Computed values

When AlAs (space group F-43m) (tensile loading in the [210] direction, uniaxial stress state) is calculated with HSE06 on r2SCAN geometries (remark: on a coarse k-mesh that may miss the band edges), the energy gap E_g at the strain of maximum r2SCAN stress is 0.14 eV.